Formula & Space group & System & Theory & Remark & Result \\
\hline
Sr2Bi2O7 & Imma & biaxial ε_∥ = -1%, (010) plane & HSE06 & - & theoretical smallest direct gap 2.046 eV; energy relative to the unstrained cell 1.978 meV/atom; mean in-plane stress, positive in tension -2.121 GPa \\
BaRhSbO6 & P312 & - & HSE06 & - & theoretical band gap 1.56 eV \\
ordered Si0.25Ge0.75N & Pm & - & r2SCAN & - & theoretical band gap 1.54 eV \\
AcSBr & P4/nmm & -2.4% strain applied along the [001] axis & HSE06 & - & theoretical band gap 4.17 eV \\
LaLuScCd3 & I4/mmm & fixed LaLuScAg3 cell & PBEsol & without LO-TO splitting & top optical phonon 207 cm⁻¹ \\
CsBaSrO6I & R3 & - & CAM-B3LYP & - & theoretical band gap 7.22 eV \\
LuMn2O6 & P-31m & - & PBEsol & - & density 6.585 g/cm³; mean distance to the nearest neighbour 1.896 Å; lattice constant a 4.848 Å; lattice constant c 4.719 Å; mean distance from the Lu site to its 6 nearest neighbours 2.213 Å \\
CaMg2P2O8 & P-3 & - & WC & - & shear modulus (Hill average) 30.24 GPa; Young's modulus (Hill average) 81.62 GPa; elastic constant C11 135.1 GPa; elastic constant C12 60.42 GPa; elastic constant C13 73.22 GPa \\
Cs4HgP2 & R-3m & - & GAM & doubtful & mean electronic relative permittivity 5.166; long-wavelength refractive index (mean over directions) 2.273 \\
SrCaN2H & P-1 & - & r2SCAN & - & density of states within about 0.4 eV of the Fermi level 0.355 states/eV per atom; highest zone-centre vibration of the computed cell 1274 cm⁻¹; energy of mixing from Sr2N2H and Ca2N2H in the C2/c structure 10.07 meV/atom \\
SrMg5Sb4 & P-3m1 & - & r2SCAN+rVV10 & - & mean electron mass 0.34 electron masses \\
BaNiSn3 & I4mm & biaxial ε_∥ = +2%, (001) plane & r2SCAN & without LO-TO splitting & top optical phonon 188 cm⁻¹ \\
InRh2Si & P4/mmm & - & rSCAN & - & density of states within about 0.2 eV of the Fermi level 0.306 states/eV per atom; mean Fermi velocity 5.910 10⁵ m/s \\
HgTl2PbCl4 & C2/m & - & r2SCAN+SOC & - & volume 30.8 Å³ per atom \\
Ge13C & I-4m2 & -2% biaxial strain in the (001) plane & AM05 & - & density of states within about 0.4 eV of the Fermi level 0.079 states/eV per atom \\
PbMg4SeTe4 & I4/mmm & under 2 GPa & PBEsol & - & lowest optical phonon at the zone centre (negative if imaginary) 31.33 cm⁻¹ \\
Ti2NiPtGe2 & P-4m2 & - & MS2 & doubtful: it includes the strain energy of another functional's geometry & energy of mixing from TiPtGe and TiNiGe in the F-43m structure 22.04 meV/atom \\
Na2MgSnSe4 & I-4 & under 1.5 GPa & PBEsol & without LO-TO splitting & top optical phonon 324 cm⁻¹ \\
ordered Mg0.75Zn0.25O & Pmm2 & under 4 GPa & PET-OMat-S (machine-learned potential) & - & mean lattice thermal conductivity at 300 K 26.10 W/(m K); mean lattice thermal conductivity at 300 K with a single isotope of each element 27.09 W/(m K) \\
Pd9CdIn2 & P-3m1 & - & r2SCAN & - & density of states within about 0.4 eV of the Fermi level 0.781 states/eV per atom; highest zone-centre vibration of the computed cell 196.5 cm⁻¹; energy of mixing from Pd3In and Pd3Cd in the Pm-3m structure 0.189 meV/atom \\
RbAg3Te2 & P-3m1 & +1.6% biaxial (0001) strain at constant perpendicular cell length & r2SCAN & - & mean distance to the nearest neighbour 2.869 Å; shortest distance from Rb to its first shell of neighbours 3.812 Å; longest distance from Rb to its first shell of neighbours 3.812 Å \\
As2TeSeCl2 & P-1 & - & r2SCAN+D3(BJ) & - & theoretical band gap 0.90 eV \\
Sr2Au3Ge & R-3m & - & r2SCAN & - & lattice constant a 5.844 Å; lattice constant c 13.80 Å; density 10.23 g/cm³; mean distance to the nearest neighbour 3.006 Å; shortest distance from Au to its first shell of neighbours 2.853 Å; longest distance from Au to its first shell of neighbours 3.406 Å \\
TiVMoIr & F-43m & - & PBEsol & - & energy of formation -0.54 eV per atom \\
BaAuSn3 & I4mm & - & PBEsol & - & resistivity from phonons at 300 K (in the basal plane) 14.53 μΩ cm; resistivity from phonons at 300 K (along c) 76.76 μΩ cm; electron-phonon coupling constant λ 0.314; electrons' mean free path at 300 K 12.47 nm \\
Sc2MoGa5 & I4mm & - & r2SCAN & - & density of states within about 0.2 eV of the Fermi level 0.404 states/eV per atom \\
TiW3 & Immm & - & r2SCAN+rVV10 & - & density of states within about 0.2 eV of the Fermi level 0.714 states/eV per atom; mean Fermi velocity 4.515 10⁵ m/s \\
Hf3Sn & P63/mmc & - & r2SCAN & - & volume 21.5 Å³ per atom \\
AgZn2AlSe3S & Cm & - & PET-MAD-S 1.6 (machine-learned potential) & - & bulk modulus 60 GPa \\
ordered Al0.5Ga0.5SiO3 & P31m & - & PBEsol+D3(BJ) & doubtful: it includes the strain energy of another functional's geometry & energy of formation -2.55 eV per atom \\
strontium monoxide (SrO) & P63/mmc & - & r2SCAN & - & energy relative to the rocksalt structure 86.31 meV/atom \\
ordered Y3Al0.5Ga0.5Se2 & C2/m & biaxial ε_∥ = +1.5%, (001) plane & r2SCAN & - & lattice constant a 7.190 Å; lattice constant b 12.95 Å; lattice constant c 7.018 Å; density 5.177 g/cm³; mean distance to the nearest neighbour 2.917 Å; shortest distance from Al to its first shell of neighbours 2.945 Å \\